(100)-oriented tetragonal AgBGeO4 surface (space group I-4), 4.9 Å thick layer; LAK; conduction band minimum below the vacuum level 3.1 eV
tetragonal Ti2NbSn (space group P42/mmc), Ge substitutional on Sn (GeSn), 1 in every 8 substituted; DFT-LDA; average DOS within approximately ±0.4 eV of the Fermi level 1.383 states/eV per atom
tetragonal PtPdSn4 (space group P4/mmm), Au substitutional on Pt (AuPt), 1 in every 4 substituted; r2SCAN meta-GGA; average DOS within approximately ±0.4 eV of the Fermi level 0.361 states/eV per atom
triclinic GaPSe4 (space group P-1); HSE06+D3(BJ); calculated widest band gap in the vicinity of the Fermi level 2.001 eV; calculated gap between the highest occupied and lowest unoccupied levels 2.001 eV